Computed values

crystal; space group; method; result
α-zirconium oxide phosphate; C2/m; DFT (r2SCAN); bulk modulus K 87 GPa
orthorhombic SrLaAgS3; Pnma; evGW0; calculated band gap 3.63 eV